Computed values

WSiC2 in R3m, (11-20) surface, 4.7 Å film by PET-OMAD-S (machine-learned potential) => E<sub>surf</sub> 2.24 J/m²